When Si(CH3)2 adsorbed on Ru(0001) is calculated with optB88-vdW//rev-vdW-DF2 (remark: the same calculation in rev-vdW-DF2 missed its lab check), the formation energy referenced to gas-phase CH₄, SiH₄ and H₂ is -0.92 eV.
We ran r²SCAN+rVV10//rev-vdW-DF2 on H adatom on Mo(110) precovered with 4.6 CN per nm² (1.75 nm² surface supercell) (remark: the same calculation in rev-vdW-DF2 missed its lab check on clean surfaces) and found that its formation energy relative to H₂(g) is -0.63 eV.
When low-density a-InGaZnO₄ (5.24 g/cm³) with interstitial O (at a site where it rests at charge 0 as a peroxide ion, with O bonded to Ga at 1.94 Å, Ga at 1.97 Å, and O bonded to Zn at 1.97 Å, In at 2.34 Å, Fermi level at the conduction band minimum, against ½O2) is calculated with DFT-HSE06 (remark: a learned potential made the glass; not checked against measurements, and a related check on crystals missed; one site in one model), the E_form, charge state 0 is 0.95 eV.